DFT results

PBEsol ΔSCF on r²SCAN+rVV10 geometries predicts that a C atom (in a molecule with no bond to the surface; bonded to O and 2 C; one of 2 alike) of intact adsorbed 2,2,6,6-tetramethyl-3,5-heptanedione (enol) on α-cristobalite SiO2(101) with 4.9 single silanols per nm² (coverage 0.61 per nm²) (remark: not checked against measurements) has a core-level C 1s binding-energy shift (relative to C bonded to O and 2 C in gaseous Hthd, 1.32, 1.37 and 1.51 Å from its heavy neighbours) of 0.45 eV.